First-principles data

crystal & space group & system & theory & result \\
\hline
HfNbMo2 & P4/mmm & - & r2SCAN & ρλ perpendicular to the c-axis 5.772 10⁻¹⁶ Ω m²; c-axis resistivity scaling figure of merit (ρ_0λ) 6.089 10⁻¹⁶ Ω m² \\
PtPd & P-6m2 & - & LDA & ρλ perpendicular to the c-axis 3.855 10⁻¹⁶ Ω m²; c-axis resistivity scaling figure of merit (ρ_0λ) 7.853 10⁻¹⁶ Ω m² \\
ZrIr2Ga & I4/mmm & - & r2SCAN & ρλ perpendicular to the c-axis 66.07 10⁻¹⁶ Ω m²; c-axis resistivity scaling figure of merit (ρ_0λ) 5.712 10⁻¹⁶ Ω m² \\
tetragonal MgSc2In & No. 123 & - & r2SCAN & ρλ perpendicular to the c-axis 15.79 10⁻¹⁶ Ω m²; c-axis resistivity scaling figure of merit (ρ_0λ) 21.80 10⁻¹⁶ Ω m² \\
tetragonal TiWCu & No. 129 & - & PBEsol & ρλ perpendicular to the c-axis 9.694 10⁻¹⁶ Ω m²; c-axis resistivity scaling figure of merit (ρ_0λ) 17.35 10⁻¹⁶ Ω m²; VRH Poisson's ratio 0.301; polycrystalline P-wave velocity 5.279 km s⁻¹; speed of sound (shear waves, polycrystal) 2.817 km s⁻¹; Debye temperature derived from elastic moduli 385.9 K \\
hexagonal ScZn2 & No. 191 & - & r2SCAN & ρλ perpendicular to the c-axis 12.84 10⁻¹⁶ Ω m²; c-axis resistivity scaling figure of merit (ρ_0λ) 6.731 10⁻¹⁶ Ω m² \\
rhombohedral SrAgCuZn & No. 160 & - & PBEsol & ρλ perpendicular to the c-axis 9.430 10⁻¹⁶ Ω m²; VRH Poisson's ratio 0.306; polycrystalline P-wave velocity 3.603 km s⁻¹; speed of sound (shear waves, polycrystal) 1.904 km s⁻¹; Debye temperature derived from elastic moduli 226.9 K \\
trigonal Y2HfAs3 & No. 164 & - & PBEsol & ρλ perpendicular to the c-axis 19.32 10⁻¹⁶ Ω m²; c-axis resistivity scaling figure of merit (ρ_0λ) 37.30 10⁻¹⁶ Ω m²; VRH Poisson's ratio 0.237; polycrystalline P-wave velocity 4.997 km s⁻¹; speed of sound (shear waves, polycrystal) 2.935 km s⁻¹; Debye temperature derived from elastic moduli 345.7 K \\
hexagonal HfPdGa & No. 187 & - & PBEsol & ρλ perpendicular to the c-axis 19.37 10⁻¹⁶ Ω m²; c-axis resistivity scaling figure of merit (ρ_0λ) 5.000 10⁻¹⁶ Ω m²; VRH Poisson's ratio 0.322; polycrystalline P-wave velocity 4.418 km s⁻¹; speed of sound (shear waves, polycrystal) 2.263 km s⁻¹; Debye temperature derived from elastic moduli 296.4 K \\
tetragonal Pd2Ge & No. 139 & - & PBEsol & ρλ perpendicular to the c-axis 16.10 10⁻¹⁶ Ω m²; c-axis resistivity scaling figure of merit (ρ_0λ) 6.849 10⁻¹⁶ Ω m²; relative energy vs. the P-62m polymorph 112.8 meV/atom \\
Sr4MgAg & P4/mmm & - & PBEsol & ρλ perpendicular to the c-axis 17.23 10⁻¹⁶ Ω m²; c-axis resistivity scaling figure of merit (ρ_0λ) 23.70 10⁻¹⁶ Ω m²; VRH Poisson's ratio 0.242; polycrystalline P-wave velocity 3.165 km s⁻¹; speed of sound (shear waves, polycrystal) 1.847 km s⁻¹; Debye temperature derived from elastic moduli 181.2 K \\
hexagonal ScAgSi & No. 187 & - & r2SCAN & ρλ perpendicular to the c-axis 17.60 10⁻¹⁶ Ω m²; c-axis resistivity scaling figure of merit (ρ_0λ) 9.845 10⁻¹⁶ Ω m² \\
tetragonal ZrIrPtZn & No. 119 & - & r2SCAN & ρλ perpendicular to the c-axis 33.35 10⁻¹⁶ Ω m²; c-axis resistivity scaling figure of merit (ρ_0λ) 5.976 10⁻¹⁶ Ω m² \\
B11 TiAu & P4/nmm & - & PBEsol & ρλ perpendicular to the c-axis 11.23 10⁻¹⁶ Ω m²; c-axis resistivity scaling figure of merit (ρ_0λ) 26.04 10⁻¹⁶ Ω m² \\
rock-salt hafnium mononitride & No. 225 & (111) in-plane biaxial strain of +2% & MS-PBEl & ρλ perpendicular to the c-axis 6.825 10⁻¹⁶ Ω m²; c-axis resistivity scaling figure of merit (ρ_0λ) 7.009 10⁻¹⁶ Ω m²; E_strained − E_unstrained 13.29 meV/atom; direction-averaged in-plane stress σ_ip (positive for tension) 9.246 GPa \\
hexagonal ZnMg3 & No. 187 & - & BEEF-vdW & ρλ perpendicular to the c-axis 10.40 10⁻¹⁶ Ω m²; c-axis resistivity scaling figure of merit (ρ_0λ) 9.273 10⁻¹⁶ Ω m² \\
rhombohedral CdSnTe2 & No. 166 & in the unit cell of MgSnTe2 & r2SCAN & ρλ perpendicular to the c-axis 50.27 10⁻¹⁶ Ω m²; c-axis resistivity scaling figure of merit (ρ_0λ) 48.16 10⁻¹⁶ Ω m² \\
BaPtZnAl2 & I4mm & - & PBEsol & ρλ perpendicular to the c-axis 9.429 10⁻¹⁶ Ω m²; c-axis resistivity scaling figure of merit (ρ_0λ) 20.33 10⁻¹⁶ Ω m²; VRH Poisson's ratio 0.346; polycrystalline P-wave velocity 3.717 km s⁻¹; speed of sound (shear waves, polycrystal) 1.802 km s⁻¹; Debye temperature derived from elastic moduli 218.0 K \\
tetragonal Nb3Au & No. 123 & - & PBEsol & ρλ perpendicular to the c-axis 9.194 10⁻¹⁶ Ω m²; c-axis resistivity scaling figure of merit (ρ_0λ) 8.044 10⁻¹⁶ Ω m² \\
hexagonal HfAgZn & No. 187 & - & r2SCAN & ρλ perpendicular to the c-axis 21.14 10⁻¹⁶ Ω m²; c-axis resistivity scaling figure of merit (ρ_0λ) 5.820 10⁻¹⁶ Ω m² \\
Cu2GaZn3 & P-4m2 & - & PBEsol & ρλ perpendicular to the c-axis 7.231 10⁻¹⁶ Ω m²; c-axis resistivity scaling figure of merit (ρ_0λ) 7.592 10⁻¹⁶ Ω m²; VRH Poisson's ratio 0.386; polycrystalline P-wave velocity 4.178 km s⁻¹; speed of sound (shear waves, polycrystal) 1.801 km s⁻¹; Debye temperature derived from elastic moduli 244.4 K \\
YTe & P4/nmm & - & r2SCAN & ρλ perpendicular to the c-axis 15.84 10⁻¹⁶ Ω m²; c-axis resistivity scaling figure of merit (ρ_0λ) 37.83 10⁻¹⁶ Ω m² \\
tetragonal Mo2CuAl & No. 139 & in the unit cell of V2CuAl & PBEsol & ρλ perpendicular to the c-axis 6.842 10⁻¹⁶ Ω m²; c-axis resistivity scaling figure of merit (ρ_0λ) 13.43 10⁻¹⁶ Ω m² \\
tetragonal La3AuIn2 & No. 123 & - & PBEsol & ρλ perpendicular to the c-axis 17.25 10⁻¹⁶ Ω m²; c-axis resistivity scaling figure of merit (ρ_0λ) 13.76 10⁻¹⁶ Ω m²; VRH Poisson's ratio 0.360; polycrystalline P-wave velocity 3.138 km s⁻¹; speed of sound (shear waves, polycrystal) 1.466 km s⁻¹; Debye temperature derived from elastic moduli 161.6 K \\
Ti2TaSb & P4/mmm & - & r2SCAN & ρλ perpendicular to the c-axis 14.62 10⁻¹⁶ Ω m²; c-axis resistivity scaling figure of merit (ρ_0λ) 11.80 10⁻¹⁶ Ω m² \\
cubic MoNiAl2 & No. 225 & (001) in-plane biaxial strain of +2% & r2SCAN & ρλ perpendicular to the c-axis 7.123 10⁻¹⁶ Ω m²; c-axis resistivity scaling figure of merit (ρ_0λ) 7.197 10⁻¹⁶ Ω m²; direction-averaged in-plane stress σ_ip (positive for tension) 4.261 GPa \\
tetragonal AlZrZn2 & No. 123 & - & r2SCAN & ρλ perpendicular to the c-axis 8.435 10⁻¹⁶ Ω m²; c-axis resistivity scaling figure of merit (ρ_0λ) 21.11 10⁻¹⁶ Ω m² \\
tetragonal Cu3In & No. 139 & - & r2SCAN & ρλ perpendicular to the c-axis 7.542 10⁻¹⁶ Ω m²; c-axis resistivity scaling figure of merit (ρ_0λ) 7.593 10⁻¹⁶ Ω m² \\
tetragonal Ti2Ga & No. 139 & - & r2SCAN & ρλ perpendicular to the c-axis 10.79 10⁻¹⁶ Ω m²; c-axis resistivity scaling figure of merit (ρ_0λ) 72.16 10⁻¹⁶ Ω m² \\
PdIn & R-3m & - & PBEsol & ρλ perpendicular to the c-axis 12.54 10⁻¹⁶ Ω m²; c-axis resistivity scaling figure of merit (ρ_0λ) 7.692 10⁻¹⁶ Ω m²; relative energy vs. the P213 polymorph 143.2 meV/atom \\
tetragonal LaHfRh2 & No. 123 & - & r2SCAN & ρλ perpendicular to the c-axis 11.31 10⁻¹⁶ Ω m²; c-axis resistivity scaling figure of merit (ρ_0λ) 10.81 10⁻¹⁶ Ω m² \\
tetragonal MgAgSn2 & No. 123 & - & r2SCAN & ρλ perpendicular to the c-axis 8.958 10⁻¹⁶ Ω m²; c-axis resistivity scaling figure of merit (ρ_0λ) 10.86 10⁻¹⁶ Ω m² \\